First-principles data

| Compound | System | Method | Remark | Initial-state O 1s binding-energy shift (relative to its element's mean in the defect-free film) [eV] | Initial-state O 1s binding-energy shift (relative to the same atom without the defect) [eV] |
|---|---|---|---|---|---|
| a-InGaZnO4 (low density, 5.24 g/cc) | O atom (bonded to 1 In, 2 Ga and 1 Zn; 3.48 Å from the defect) at interstitial H (charge -1; as a hydroxyl; nearest metals Zn at 2.4 Å, Zn at 2.4 Å, Ga at 2.6 Å, In at 2.9 Å and In at 3.5 Å) | DFT-r2SCAN | not checked against measurements; a learned potential made the glass; it may ionize in a larger cell; metals trap two of the electrons, and in HSE06 such forms are almost never as stable as charge +1; without the cell's charged background, about 0.2 eV higher per unit of positive charge; with the core hole its sign may differ | 0.74 | -0.13 |